Li3Ga14 (space group #160) by r²SCAN -> enthalpy of formation -0.17 eV/atom
Bi2HfO2(O2)Se (space group #7) by r2SCAN+rVV10 -> net spin moment 0.00 Bohr magnetons per atom